DFT results

Within r2SCAN+D4, the (0001) surface of Y2SeCl2 (space group R-3m) is found to have a surface energy σ of 0.08 J m⁻².

The (11-23) facet of Co$_{12}$Mn$_{5}$Y$_{2}$ (space group R-3m, #166) was studied in r²SCAN, where its surface energy σ equals 1.83 J m⁻².

Within r²SCAN, the (010) facet of CdMg$_{2}$Se$_{3}$ (space group Cc, #9) is found to have a surface energy σ of 0.46 J m⁻².

The (10-17) surface of KCrO2 (space group R-3m) was studied in r2SCAN+U, where its surface energy σ equals 0.83 J m⁻².

The (111) facet of bcc elemental iron was studied in r²SCAN, where its surface energy σ equals 2.76 J m⁻². When Fe (Im-3m) is measured, the mean surface energy is 1.95 J/m².

Within r²SCAN, the (102) facet of chalcopyrite CaGeN$_{2}$ is found to have a surface energy σ of 1.61 J m⁻².

The (001) facet of BiNbO$_{6}$Ti (space group Pna2$_{1}$, #33) was studied in r²SCAN, where its surface energy σ equals 0.75 J m⁻².

Within r²SCAN, the (100) facet of Nd$_{4}$SbTe$_{3}$ (space group I4/mmm, #139) is found to have a surface energy σ of 0.46 J m⁻².

Within r2SCAN+rVV10, the (210) facet of ordered Mg$_{0.75}$Zn$_{0.25}$O (space group Pmn2$_{1}$, #31) is found to have a surface energy σ of 1.53 J m⁻².

Within r²SCAN, the (100) facet of In$_{5}$Pt$_{2}$Sc$_{4}$ (space group Pbam, #55) is found to have a surface energy σ of 0.83 J m⁻².

The (210) facet of Ba$_{2}$NiO$_{6}$U (space group Fm-3m, #225) was studied in r2SCAN+U, where its surface energy σ equals 1.01 J m⁻².

The (031) facet of CNb$_{3}$ (space group Pmmn, #59) was studied in r²SCAN, where its surface energy σ equals 2.52 J m⁻².